Simulation summary

r²SCAN+rVV10 predicts that monoclinic C₈H₁₀O₈P₂U (P2₁/c) has a modulus of elasticity in shear of 14.1 GPa, a Young's modulus E of 34.4 GPa, a Poisson's ratio σ of 0.22, a density ρ of 2.87 g/cc, a bulk modulus of elasticity of 16.0 GPa and a universal anisotropy of 2.7.